DFT results

formula & symmetry & method & result \\
\hline
orthorhombic Nb1 Ni1 Ta1 & Fmmm & PBEsol & bulk modulus K 221 GPa \\
tetragonal ordered Mg0.25Zn0.75Pd & P4/mmm & HSE06 & density of states within about 0.2 eV of the Fermi energy 0.188 states/eV per atom \\